{"formula": "SrCaTi2SnO8", "sg": "Cm", "xc": "rigid-ion Morse (force field)", "V/N [Å³ per atom]": 13.7}